Simulation summary

Task: estimate the ωB97M-V//ωB97X-D3(BJ) result for the gas-phase dissociation PMe2Ph⁺ → PMe2⁺ + Ph (remark: not checked against measurements).
Answer: dissociation energy at 0 K 3.92 eV

Q: What does ωB97M-V/SMD//B3LYP-D4 with no outer waters give for the aqueous conversion of [Fe(C2H3N3)2(H2O)4]³⁺ (octahedral, sextet, ligand bound by 2 ring N, protonated at ring N ×2) to [Fe(C2H3N3)(C2H4N3)(OH)(H2O)3]³⁺ (octahedral, sextet, ligand bound by 2 ring N, protonated at ring N ×3) (balanced by liquid water; ligand, in any protonation state: 1,2,4-triazole) (remark: not checked against measurements)?
A: The standard Gibbs energy change at 25 °C is -6.2 kJ/mol.

Task: estimate the LDA result for layered hexagonal (held flat) GaN with Lu on 8.33% of the cation sites (clamped to the wurtzite phase's (0001) plane at +1% biaxial strain, one quasi-random Ga44Lu4N48 cell) (remark: not checked against measurements).
Answer: lattice constant a 3.227 Å and lattice constant c 4.907 Å

Task: estimate the PW6B95-D3(BJ)//ωB97X-D3(BJ) result for the gas-phase ligand exchange RhF6 + Al(CH3)3 → Rh(CH3)F5 + Al(CH3)2F (remark: not checked against measurements; one step's saddle wasn't found in DFT).
Answer: transition-state enthalpy at 298 K (relative to the separated reactants, quartet path, step 2 of 2) -346.1 kJ/mol

Task: estimate the r²SCAN+rVV10 result for bare m-HfO2(001) + 11.4 HBr(ads)/nm² in a rearranged geometry (simulation cell with a 1.05 nm² cross-section parallel to the surface) (remark: a rebuilt layer, which a real surface needn't reach).
Answer: shift of the vacuum level from the unmodified surface (against the potential deep in the slab) 0.59 eV

Task: estimate the RPBE + Boltzmann transport result for YNi2Si2 in I4/mmm (remark: the same calculation in r2SCAN missed its lab check).
Answer: electron mean free path at 295 K, as ρλ over the phonon-limited resistivity (along a) 5.50 nm, electron mean free path at 295 K, as ρλ over the phonon-limited resistivity (along c) 6.73 nm, current-weighted electron mean free path at 295 K (along a) 6.62 nm and current-weighted electron mean free path at 295 K (along c) 7.59 nm

Q: What does PBE0-D3(BJ) give for gaseous Sr(NEtMe)2?
A: The Sr-N distance (centre to ligand) is 2.303 Å, the intrinsic atomic orbital charge on the central Sr is 1.84 e and the Bader charge on the central Sr is 1.56 e.

Q: What does transition-state theory on HSE06-D3(BJ)//r²SCAN+rVV10 give for tetrakis(dimethylamido)titanium adsorbed on a full inhibitor layer of bis(dimethylamino)dimethylsilane (bound by SiMe2(NMe2)2 + H* → SiC4H12N* + C2H7N; 2.1 per nm²) on amorphous SiO2 with 4.1 OH per 100 Å² of surface (1.45 nm² supercell, gas pressure 10 Pa) (remark: not checked against measurements; one patch of a glass that a learned potential made; the slab has a lower form; with estimated vibrations)?
A: The log10 of the equilibrium fractional coverage by the intact molecule, ignoring reactions (250 °C) is -8.4.

Task: estimate the optB88-vdW//rev-vdW-DF2 result for an adsorbed layer of oxygen atoms on the Si termination of TiSi(210) (lattice constants a > c > b) (0.97 nm² of surface per periodic cell) (remark: not checked against measurements; the surface itself rearranges).
Answer: mean formation energy per adsorbate (10.3 per nm², against O2(g)) -3.95 eV, mean formation energy per adsorbate (12.3 per nm², against O2(g)) -3.90 eV and mean formation energy per adsorbate (14.4 per nm², against O2(g)) -3.88 eV

Task: estimate the r²SCAN result for a C dangling bond (backed by three Si, a C adatom over a second-layer C) with added H near the interface of SiO2 on the polar faces of 4H-SiC (model 2) (0.4 Å into a-SiO2 from interface 1, SiO2/4H-SiC(0001) (Si face)) (remark: one site in one model; a lower structure may be missing; the same calculation in HSE06 missed its lab check).
Answer: passivation reaction energy (negative if exothermic) exchanging atoms with H2 molecules (Fermi level at mid-gap of 4H-SiC) -1.53 eV

Task: estimate the PBEsol on r²SCAN+rVV10 geometries result for an unsupported (0001) nanosheet of 3 cation layers taken from the wurtzite polymorph of ZnO (P6_3mc) ((2×2) cell, OH⁻(ads) on the (+) face, H⁺(ads) on the (−) face, 2 of each per 36 Å²) (remark: not checked against measurements; sensitive to the arrangement of H).
Answer: vacuum level at the polarization's positive face minus that at its negative face -0.72 eV

Q: What does rev-vdW-DF2//r²SCAN+rVV10 give for the removal of one surface atom as GaCl3(g) on Cl-adsorbed GaAs(110) (θ = 13.3 Cl/nm², initially adsorbate-free surface) (simulation cell with a 1.35 nm² cross-section parallel to the surface) (remark: not checked against measurements; a rebuilt layer, which a real surface needn't reach; an upper bound)?
A: The removal energy (at the easiest site found, with any ligands taken from the surface) is 0.97 eV.

Q: What does r²SCAN give for an H atom (of a hydroxyl; nearest O at 0.981 and 1.83 Å; its O has Zn at 1.93 Å (which has 4 O), Ga at 1.96 Å (5 O)) at interstitial H (charge -1; as a hydroxyl; nearest metals Ga at 2.4 Å, Zn at 2.5 Å, Zn at 2.5 Å, Zn at 2.9 Å and Ga at 3.1 Å) in low-density amorphous structure of InGaZnO4 at 5.53 grams per cubic centimetre (remark: such values missed their lab check, which had only other elements; a learned potential made the glass; it may ionize in a larger cell; metals trap two of the electrons, and in HSE06 such forms are almost never as stable as charge +1; includes a lasting rearrangement of the glass)?
A: The quadrupole coupling C_Q of ²H is 0.238 MHz and the field-gradient asymmetry η is 0.06.

Q: What does PBEsol + Landauer transport give for interstitial F at the Σ7 (321)[-111] symmetric tilt grain boundary in CsCl-type RuAl (3.0 solute atoms per nm²) (remark: the same calculation in r2SCAN missed its lab check on pure metals' clean boundaries; may not be converged)?
A: The specific resistance added to the clean boundary's is 0.12 fΩ m², the specific resistance is 1.19 fΩ m², the mean electron reflection probability is 62.0 % and the Landauer conductance per area is 0.5203 ×10¹⁵ S/m².

Q: What does ωB97M-V/C-PCM//B3LYP-D4 give for the aqueous cleavage of the Si-O bond of Si(OH)2(O⁻)-OSiH3 (a cluster model of SiO2 in an alkali) by water (helped by H3PO4) (3 further explicit waters, etchant at 1 mol/L, associative path) (remark: this method missed its lab check)?
A: The Gibbs energy of the product complex relative to the separated reactants (25 °C) is -54.9 kJ/mol.

Q: What does r²SCAN ΔSCF on r²SCAN+rVV10 geometries give for a C atom (bonded to 3 H and Si; one of 2 alike) of intact adsorbed SiMe2(NMe2)2 on bare Mo(110) (coverage 0.89 per nm²) (remark: not checked against measurements; at best metastable, as a reacted form is lower; the hole is probably overscreened in this small cell)?
A: The core-level C 1s binding-energy shift (relative to C bonded to 3 H and Si in gaseous SiMe2(NMe2)2, after adding the adsorbate-free surface's work function) is -0.21 eV and the final-state (screening) part of the C 1s shift (relative to C bonded to 3 H and Si in gaseous SiMe2(NMe2)2, after adding the adsorbate-free surface's work function) is -2.32 eV.

Task: estimate the ωB97M-V//PBE0-D3(BJ) result for the gas-phase reaction TaH5 + NH3 → TaH4(NH2) + H2 (remark: not checked against measurements).
Answer: reaction enthalpy at 298 K -138.6 kJ/mol, Gibbs energy of reaction at 298 K and 1 bar -131 kJ/mol, Gibbs energy of reaction at 500 K and 1 bar -127 kJ/mol and Gibbs energy of reaction at 700 K and 1 bar -124 kJ/mol

Task: estimate the PBEsol (partly with r²SCAN force constants) + T-matrix and Boltzmann transport result for Fe on B's site in cubic BAs in F-43m (charge +1, no free-carrier scattering, 1e20 defects/cm³) (remark: the same calculation in r2SCAN missed its lab check on dopants that give free carriers; from a small supercell, whose images affect the defect strongly).
Answer: lattice thermal conductivity at 200 K 218 W/(m K), lattice thermal conductivity at 400 K 135 W/(m K) and lattice thermal conductivity at 600 K 104 W/(m K)

Task: estimate the RPBE ΔSCF on r²SCAN+rVV10 geometries result for an N atom (bonded to O, and to 2 Ni and Al of the surface) of intact adsorbed NO on clean NiAl(110) (adsorbate coverage of 1.08 per nm²) (remark: not checked against measurements).
Answer: core-level N 1s binding-energy shift (relative to N bonded to 3 H in gaseous NH3, after adding the adsorbate-free surface's work function) -2.37 eV

Task: estimate the r²SCAN-D4//ωB97X-D3(BJ) result for the gas-phase dissociative ionization e⁻ + SiCl3(acac) → SiCl3⁺ + acac + 2 e⁻ (acac: acetylacetonato) (remark: not checked against measurements).
Answer: thermochemical threshold energy at 0 K 11.91 eV

Task: estimate the rev-vdW-DF2 result for MoO2Cl2(a) + H(a) → MoO2Cl(a) + HCl(a) on Mo5Si3(110) (Si-terminated) (remark: this method puts whole depositions too far uphill).
Answer: reaction energy (each species adsorbed separately) 1.12 eV

Q: What does detailed balance with unit sticking on rev-vdW-DF2 give for IrO2(ads) on Ir(211) (remark: this method missed its lab check on binding energies)?
A: The log10 of the desorption rate constant in s⁻¹ (200 °C) is -38.2, the log10 of the desorption rate constant in s⁻¹ (300 °C) is -28.3 and the log10 of the desorption rate constant in s⁻¹ (400 °C) is -21.4.

Q: What does optB88-vdW//rev-vdW-DF2 give for Hf(NH)I* → Hf(NH)* + I* on Hf/N-terminated HfN(100) (remark: this method puts whole depositions too far uphill; the program warned about an electronic state)?
A: The reaction energy (each species adsorbed separately) is 0.71 eV.

Task: estimate the HSE06-D3(BJ) on r²SCAN+rVV10 geometries result for a single argon atom on a pristine suspended single-layer 1H-MoSe2 membrane (remark: r2SCAN+rVV10 missed its lab check on the few such cases measured; partly strain, at r2SCAN+rVV10's lattice constant).
Answer: energy relative to the free gas (at the transition state for passing through) 11.15 eV and barrier to pass through the sheet from its physisorption well 11.28 eV

Q: What does optB88-vdW on rev-vdW-DF2 geometries give for an ordered monolayer of the phosphonic acid C6H7O3P (R-PO(OH)2 → RPO3H* + ½ H2, R = phenyl) on clean TiN(100) surface (Γ = 3.2 molecules nm⁻², 2/cell) (remark: not checked against measurements)?
A: The reaction energy per molecule (from the uncoated surface and the gas, negative if favourable) is -3.58 eV.

Task: estimate the r²SCAN result for a Zn atom (bonded to 4 O; 3.95 Å from the defect) at interstitial H (charge -1; as H on metal; nearest metals Ga at 1.6 Å, Zn at 2.1 Å, Zn at 3.0 Å, In at 3.2 Å and Zn at 3.3 Å) in a-In–Ga–Zn–O with cation ratio In:Ga:Zn = 1:1:2 (remark: such values missed their lab check; a learned potential made the glass; usually not the lowest form at this charge; includes a lasting rearrangement of the glass).
Answer: quadrupole coupling C_Q of ⁶⁷Zn -23.5 MHz and field-gradient asymmetry η 0.80

Task: estimate the rev-vdW-DF2 result for Rh(CH3C(O)CC(CH3)O) adsorbed on Al/Rh-terminated RhAl(110) (remark: this method missed its lab check).
Answer: formation energy (against Rh(s), CH4(g), H2O(g) and H2(g)) 5.28 eV

Q: What does a mean-field microkinetic model on RPBE//rev-vdW-DF2 (worse than guessing on published processes) give for thermal ALD of NbSi2 on Si-terminated NbSi2(10-12) from NbCp(CO)4, then SiH4, then H2 (doses: 10 Pa for 2 s then 100 Pa for 10 s then 100 Pa for 10 s, with 5 s purges) (remark: this model missed its lab check; the model has no sink for the precursor's carbon, so any that stays limits growth; saturation is unsure, as dense layers rebuild the surface; no growth of NbSi2; that may be false, as this functional puts deposition too far uphill)?
A: The net Nb growth per cycle (400 °C) is 0.00 atoms/nm² and the net Si growth per cycle (400 °C) is 0.00 atoms/nm².

Task: estimate the r²SCAN+rVV10 result for the reaction AlCl3(g) → AlCl2* + Cl* (dissociative adsorption; AlCl2 goes to the C atom and Cl to the Si atom) at an atom of a step's edge and the lower terrace's nearest (bare Si and bare C) on otherwise hydrogen-terminated 4H-SiC(000-1) surface with steps one bilayer high (cell cross-section 2.62 nm² parallel to the surface) (remark: not checked against measurements).
Answer: adsorption energy before reaction (negative if bound) -3.42 eV

Q: What does LAK on r²SCAN geometries give for an O atom (neighbours Ga at 1.84 Å (which has 4 O), In at 2.16 Å (3 O), In at 2.17 Å (5 O); 3.11 Å from the defect) at interstitial H (charge 0; as a hydroxyl; nearest metals Ga at 2.4 Å, Ga at 2.6 Å, In at 2.7 Å, In at 2.8 Å and Ga at 2.8 Å) in amorphous In-Ga oxide (In:Ga = 1:1) (remark: not checked against measurements; a learned potential made the glass; this form is never the stable one in HSE06)?
A: The isotropic ¹⁷O hyperfine coupling is -48.9 MHz, the principal ¹⁷O hyperfine value (smallest in size) is -37.4 MHz, the principal ¹⁷O hyperfine value (middle in size) is -37.6 MHz and the principal ¹⁷O hyperfine value (largest in size) is -71.7 MHz.

Q: What does rev-vdW-DF2//r²SCAN+rVV10 give for the reaction [S]* + Mo(NMe2)4 → NMe2* + [S]Mo(NMe2)3* (Mo(NMe2)4 = tetrakis(dimethylamido)molybdenum) at a full inhibitor layer of butanethiol (bound by BuSH → C4H9* + S* + ½ H2; 2.7 per nm²) on bare W(110) (1.48 nm² cell) (remark: not checked against measurements)?
A: The reaction energy (from the separated reactants to the adsorbed products) is -0.56 eV and the reaction energy (from the separated reactants to the separated products) is 1.62 eV.

Q: What does HSE06 on r²SCAN geometries give for an In atom (bonded to 6 O; 2.68 Å from the defect) at interstitial H (charge +1; as a hydroxyl; nearest metals In at 2.5 Å, In at 2.7 Å, Zn at 2.8 Å, In at 2.9 Å and In at 3.0 Å) in amorphous In-Ga-Zn oxide (In:Ga:Zn = 5:1:3) (remark: such values missed their lab check, which had only other elements; a learned potential made the glass)?
A: The quadrupole coupling C_Q of ¹¹⁵In is 156 MHz.